Computed values

At the rev-vdW-DF2 level, LuInCl2Br4 (space group C2) shows a volume per atom of 30.9 Å3/atom. According to rev-vdW-DF2, ScInTe3 (space group Cmc21) has a volume per atom of 32.8 Å3/atom. At the GGA-PBEsol level, intermetallic Mn8Ga (space group I4/mmm, tetragonal) shows a volume per atom of 10.7 Å3/atom. According to DFT-LDA, the lanthanum thallium sulfide LaTlS2 (space group R-3m, rhombohedral) has a volume per atom of 27.1 Å3/atom. According to MACE-MPA-0 (machine-learned potential), intermetallic FeMn6Pd (space group Pmm2, orthorhombic) has a volume per atom of 11.9 Å3/atom. According to optPBE-vdW, HfSn4S4Se6 (space group P3m1, trigonal) (+2% (0001) biaxial strain) has a volume per atom of 26.7 Å3/atom. At the GGA-PBEsol level, SrMgZn2In2 (space group P-3m1) shows a volume per atom of 23.0 Å3/atom. At the BLYP level, intermetallic Sr2Zn2InGa5 (space group C2, monoclinic) shows a volume per atom of 24.0 Å3/atom.